Crystal & Symmetry & Method & Result \\
\hline
Rh$_{2}$TaGa & I4/mmm & r²SCAN & bulk modulus 243 GPa \\
Ni$_{20}$Ga$_{3}$B$_{6}$ & Fm$\bar{3}$m & r²SCAN & energy of formation -0.32 eV/atom \\